First-principles data

formula; symmetry; functional; mass density [g/cc]; average nearest-neighbor distance ⟨dNN⟩ [Å]; a-axis length [Å]; cell parameter along the b axis [Å]; lattice parameter c [Å]; conventional-cell β [deg]
SnCdZn₄O₆; Cm, no. 8; PBE; 5.841; 2.030; 12.74; 3.351; 8.262; 108.4